cyclo[CCH2CH2CCHCH2CHCH](ads) + O(ads) → cyclo[CCCH2CH2CCHCH2CH](ads) + OH(ads) on Ir(100) was studied in optB88-vdW//rev-vdW-DF2 (remark: the same calculation in rev-vdW-DF2 missed its lab check), where its transition-state energy relative to the separately adsorbed reactants equals 0.80 eV.